Simulation summary

NH2/H-terminated AlN(10-10), with one NH2 per surface Al and one H per surface N, reaction N-AlMeCl* + NH3 → N-AlCl(NH2)* + CH4 (co-reactant's ligand exchange; following N-H* + AlMe2Cl → N-AlMeCl* + CH4; the grafted Al is bonded to one N and one NH2 of the surface), A = 0.93 nm² per surface cell | transition-state theory on rev-vdW-DF2//r2SCAN+rVV10 (remark: r2SCAN+rVV10 missed its lab check on barriers) | log k (base 10, s⁻¹) referenced to the adsorbed state, T = 300 °C: 0.7 | log k (base 10, s⁻¹) referenced to the adsorbed state, T = 400 °C: 2.6
otherwise pristine InP(001)-2×4 in the mixed-dimer model, reaction H* + H* → H2(g) (recombinative desorption) at the two atoms of one dimer (In-H and P-H), A = 2.77 nm² per surface cell | transition-state theory on r2SCAN+rVV10 (remark: this method missed its lab check on barriers) | log10 k (k in s⁻¹) at 400 °C: 3.6 | log10 k (k in s⁻¹) at 550 °C: 5.4 | log10 k (k in s⁻¹) at 700 °C: 6.6
hydroxylated monoclinic ZrO2(001) with 7.5×10¹⁴ cm⁻² bridging OH groups, reaction O-H* + AlEt3 → O-AlEt2* + C2H6 (first ligand exchange), A = 1.07 nm² per surface cell | transition-state theory on ωB97M-V//r2SCAN+rVV10 (remark: r2SCAN+rVV10 missed its lab check on barriers) | log k (base 10, s⁻¹) referenced to the adsorbed state, T = 100 °C: 7.2 | log k (base 10, s⁻¹) referenced to the adsorbed state, T = 200 °C: 8.3 | log k (base 10, s⁻¹) referenced to the adsorbed state, T = 300 °C: 9.0 | log k (base 10, s⁻¹) referenced to the adsorbed state, T = 400 °C: 9.5
otherwise H-terminated Si(110), reaction Si3H8(g) → Si2H5* + SiH3* (dissociative adsorption) at two bonded surface atoms (bare Si and bare Si), A = 1.25 nm² per surface cell | transition-state theory on rev-vdW-DF2//r2SCAN+rVV10 (remark: r2SCAN+rVV10 missed its lab check on barriers; a lower path may exist) | log k (base 10, s⁻¹) referenced to the adsorbed state, T = 800 °C: 10.5 | log k (base 10, s⁻¹) referenced to the adsorbed state, T = 1000 °C: 10.8
H-passivated Si(001)-(2×1), reaction Ge2H6(g) + H* → GeH3* + GeH4(g) (exchange with a surface group; the molecule's Ge atom gives one of its own H atoms to the leaving group, and takes the surface's) at a surface Ge atom next to Ge, A = 2.36 nm² per surface cell | transition-state theory on ωB97M-V//r2SCAN+rVV10 with a CCSD(T) cluster correction (remark: not checked against measurements) | log k (base 10, s⁻¹) referenced to the adsorbed state, T = 800 °C: 5.5 | log k (base 10, s⁻¹) referenced to the adsorbed state, T = 1000 °C: 6.9
(0001) LaF3, ligand transfer F* + AlCl(CH3)2 → CH3* + AlFCl(CH3), which hands CH3 to a top La atom (originally bonded to 9 F), surface area of 1.33 nm² per cell | transition-state theory on ωB97M-V//r2SCAN+rVV10 (remark: r2SCAN+rVV10 missed its lab check on barriers; a higher saddle may lie on the way; a lower path may exist; the products lie above the transition state) | common logarithm of the elementary-step rate constant in s⁻¹ at 150 °C, referenced to the adsorbed state: -14.6 | common logarithm of the elementary-step rate constant in s⁻¹ at 250 °C, referenced to the adsorbed state: -9.5 | common logarithm of the elementary-step rate constant in s⁻¹ at 350 °C, referenced to the adsorbed state: -6.1
α-cristobalite SiO2(101) with 4.9 single silanols per nm², reaction O-H* + SiMe3(NEt2) → O-SiMe2(NEt2)* + CH4 (first ligand exchange), 1.63 nm² cell | transition-state theory on r2SCAN+rVV10 (remark: this method missed its lab check on barriers) | log k (base 10, s⁻¹) referenced to the adsorbed state, T = 100 °C: -13.0 | log k (base 10, s⁻¹) referenced to the adsorbed state, T = 200 °C: -7.5 | log k (base 10, s⁻¹) referenced to the adsorbed state, T = 300 °C: -3.9 | log k (base 10, s⁻¹) referenced to the adsorbed state, T = 400 °C: -1.4
β-Si3N4(0001) surface with 6.0 NH2/nm² and 6.0 NH/nm², reaction N-H* + HfCp(NMe2)3 → N-Hf(C5H5)(NMe2)2* + HNMe2 (first ligand exchange), A = 1.50 nm² per surface cell | transition-state theory on rev-vdW-DF2//r2SCAN+rVV10 (remark: r2SCAN+rVV10 missed its lab check on barriers) | log k (base 10, s⁻¹) referenced to the adsorbed state, T = 100 °C: -3.1 | log k (base 10, s⁻¹) referenced to the adsorbed state, T = 200 °C: 0.2 | log k (base 10, s⁻¹) referenced to the adsorbed state, T = 300 °C: 2.4 | log k (base 10, s⁻¹) referenced to the adsorbed state, T = 400 °C: 3.9
clean GaN(10-10), reaction Al (adatom) + Ga (top layer) → Al (top layer) + Ga (adatom) (an adatom's exchange into the top layer), 1.32 nm² cell | transition-state theory on r2SCAN+rVV10 (remark: not checked against measurements) | log10 k (k in s⁻¹) at 700 °C: 7.1 | log10 k (k in s⁻¹) at 900 °C: 8.1 | log10 k (k in s⁻¹) at 1100 °C: 8.8
m-HfO2(-111), clean surface, etch step *Hf + *OH + HBr(g) → *Hf-Br + H2O(g) (HBr turning OH into H2O; once the site has reacted with 1 HBr), surface area of 1.31 nm² per cell | transition-state theory on r2SCAN+rVV10 (remark: not checked against measurements; the products lie above the transition state) | common logarithm of the elementary-step rate constant in s⁻¹ at 25 °C, referenced to the adsorbed state: 10.6 | common logarithm of the elementary-step rate constant in s⁻¹ at 250 °C, referenced to the adsorbed state: 11.4 | common logarithm of the elementary-step rate constant in s⁻¹ at 600 °C, referenced to the adsorbed state: 11.8
H-covered Si0.75Ge0.25(001)-2×1, strained to the lattice of Si (−1.0%), reaction SiCl2(g) + H* → SiHCl2* (insertion in a surface bond) at a surface Si atom, 2.36 nm² cell | transition-state theory on ωB97M-V//r2SCAN+rVV10 (remark: not checked against measurements; one random arrangement of the alloy) | log k (base 10, s⁻¹) referenced to the adsorbed state, T = 800 °C: 8.3 | log k (base 10, s⁻¹) referenced to the adsorbed state, T = 1000 °C: 9.0
clean Si(001)-2×1, with its top layer of Ge, reaction Sb (second layer) + Ge (top layer) → Sb (top layer) + Ge (second layer) (direct exchange between the top two layers; the two bonded atoms swap places directly, with no adatom or vacancy to help), 2.36 nm² cell | transition-state theory on rev-vdW-DF2//r2SCAN+rVV10 (remark: not checked against measurements; its electronic state is in doubt) | log10 k (k in s⁻¹) at 400 °C: 7.4 | log10 k (k in s⁻¹) at 600 °C: 8.8 | log10 k (k in s⁻¹) at 800 °C: 9.6 | log10 k (k in s⁻¹) at 1000 °C: 10.2
clean Si(001)-(2×1) surface, reaction SiH2Cl2(g) → SiHCl2* + H* (dissociative adsorption; SiHCl2 goes to the As atom and H to the Si atom) at the two atoms of one dimer (bare Si and bare As), A = 2.36 nm² per surface cell | transition-state theory on HSE06-D3(BJ)//r2SCAN+rVV10 (remark: r2SCAN+rVV10 missed its lab check on barriers; its electronic state is in doubt) | log k (base 10, s⁻¹) referenced to the adsorbed state, T = 800 °C: 8.0 | log k (base 10, s⁻¹) referenced to the adsorbed state, T = 1000 °C: 8.5
pristine W(110) surface, reaction H2O → OH* + H* (dissociative adsorption), A = 1.13 nm² per surface cell | transition-state theory on r2SCAN+rVV10 (remark: this method missed its lab check on barriers) | log k (base 10, s⁻¹) referenced to the adsorbed state, T = 100 °C: 8.6 | log k (base 10, s⁻¹) referenced to the adsorbed state, T = 200 °C: 9.3 | log k (base 10, s⁻¹) referenced to the adsorbed state, T = 300 °C: 9.8 | log k (base 10, s⁻¹) referenced to the adsorbed state, T = 400 °C: 10.2
Si(001) 2×1 surface, H-terminated away from the reaction site, with one C atom in the nearest top-layer site of the same kind not bonded to the reaction site, reaction Si2H6(g) → SiH3* + SiH3* (dissociative adsorption) at the two atoms of one dimer (bare Si and bare Si), A = 2.36 nm² per surface cell | transition-state theory on HSE06-D3(BJ)//r2SCAN+rVV10 with a ωB97M-V cluster correction (remark: r2SCAN+rVV10 missed its lab check on barriers) | log k (base 10, s⁻¹) referenced to the adsorbed state, T = 800 °C: 10.3 | log k (base 10, s⁻¹) referenced to the adsorbed state, T = 1000 °C: 10.6
hydroxylated α-Al2O3(0001), with 15.3 bridging OH per nm², reaction O-H* + O-Mg(C5H5)* → (O)2Mg* + CpH (later ligand exchange; following O-H* + MgCp2 → O-Mg(C5H5)* + CpH; the grafted Mg is bonded to one O and two OH of the surface), 1.37 nm² cell | transition-state theory on HSE06-D3(BJ)//r2SCAN+rVV10 (remark: r2SCAN+rVV10 missed its lab check on barriers; the products lie above the transition state) | log10 k (k in s⁻¹) at 100 °C: 1.8 | log10 k (k in s⁻¹) at 200 °C: 4.1 | log10 k (k in s⁻¹) at 300 °C: 5.5 | log10 k (k in s⁻¹) at 400 °C: 6.6
clean Si(001)-2x1 with its in-plane lattice constant changed by +3.0%, reaction Ga (second layer) + Si (top layer) → Ga (top layer) + Si (second layer) (direct exchange between the top two layers; the two bonded atoms swap places directly, with no adatom or vacancy to help), A = 2.51 nm² per surface cell | transition-state theory on HSE06-D3(BJ)//r2SCAN+rVV10 (remark: not checked against measurements; a bare dimer is flat rather than buckled in some state; a structure isn't fully relaxed; its electronic state is in doubt; on this stretched face a flat dimer may be lower; other bonds change too) | log10 k (k in s⁻¹) at 400 °C: 0.2 | log10 k (k in s⁻¹) at 600 °C: 3.3 | log10 k (k in s⁻¹) at 800 °C: 5.2 | log10 k (k in s⁻¹) at 1000 °C: 6.5
otherwise bare Ge(001)-(2×1), reaction BH* → B* + H* (decomposition of an adsorbed fragment; the group's H moves to a surface Ge atom that is two bonds from its site) bridging the two atoms of one dimer (Ge and Ge), A = 2.56 nm² per surface cell | transition-state theory on r2SCAN+rVV10 (remark: this method missed its lab check on barriers) | log10 k (k in s⁻¹) at 300 °C: -2.6 | log10 k (k in s⁻¹) at 400 °C: -0.2 | log10 k (k in s⁻¹) at 500 °C: 1.6
clean InP(110), reaction Al (adatom) + In (top layer) → Al (top layer) + In (adatom) (an adatom's exchange into the top layer), 1.47 nm² cell | transition-state theory on rev-vdW-DF2//r2SCAN+rVV10 (remark: not checked against measurements; its electronic state is in doubt) | log10 k (k in s⁻¹) at 400 °C: 7.3 | log10 k (k in s⁻¹) at 550 °C: 8.3 | log10 k (k in s⁻¹) at 700 °C: 9.0
diamond(111), with one H on each top C atom, reaction C-H* + MoO2Cl2 → C-MoO2Cl* + HCl (ligand exchange on a hydrogen-ended surface), A = 0.88 nm² per surface cell | transition-state theory on r2SCAN+rVV10 (remark: not checked against measurements) | log k (base 10, s⁻¹) referenced to the adsorbed state, T = 300 °C: -17.7 | log k (base 10, s⁻¹) referenced to the adsorbed state, T = 400 °C: -13.1